DFT results

Formula	Symmetry	System	Functional	Density of electronic states g(E) within roughly 0.4 eV on either side of the Fermi level [states/eV per atom]
CaIrPtSiGe	Pmm2	1:1 superlattice	LDA	0.365
hafnium zirconium carbide (Hf2Zr2C)	P4/mmm	1:1 superlattice	BEEF-vdW	1.110